{"compound": "Sr₃BaO₃", "space_group": "#44", "system": "under biaxial strain of +0.5% in the (001) plane", "method": "PBEsol+D3(BJ)", "remark": "doubtful: the gap is so narrow that the bands may be inverted", "electron band mass [m_e]": 0.24}
{"compound": "Ga₂S₂Te", "space_group": "#109", "system": "under biaxial strain of -2% in the (110) plane", "method": "EV93", "remark": "doubtful", "electron band mass [m_e]": 0.49}
{"compound": "Sn₂Mg₂SiO₈", "space_group": "#12", "method": "PBEsol+D3(BJ)", "electron band mass [m_e]": 0.31}
{"compound": "WIn₆O₁₂", "space_group": "#148", "method": "GGA-PBEsol", "electron band mass [m_e]": 0.24}
{"compound": "Ge2TiCl7F", "space_group": "Cm", "method": "r2SCAN+rVV10", "remark": "doubtful", "electron band mass [m_e]": 1.82}
{"compound": "HgNa₂SiS₃Se", "space_group": "#8", "method": "GGA-PBEsol", "electron band mass [m_e]": 0.21}
{"compound": "C3H5N3O8", "space_group": "Cmc21", "method": "HISS", "remark": "doubtful", "electron band mass [m_e]": 5.85}
{"compound": "MgKSbBr₂Cl₄", "space_group": "#5", "method": "r²SCAN", "remark": "doubtful", "electron band mass [m_e]": 1.31}
{"compound": "AuCsSe₂", "space_group": "#127", "system": "under 2 GPa pressure", "method": "HSE", "electron band mass [m_e]": 0.50}
{"compound": "lithium gallium nitride", "space_group": "#206", "system": "under biaxial strain of -3% in the (110) plane", "method": "r2SCAN+D3(BJ)", "electron band mass [m_e]": 0.38}
{"compound": "copper(I) dicyanamide", "space_group": "#62", "method": "GGA-PBEsol", "remark": "doubtful", "electron band mass [m_e]": 0.70}
{"compound": "Y₂SSe₂", "space_group": "#12", "method": "GGA-PBEsol", "remark": "doubtful", "electron band mass [m_e]": 0.37}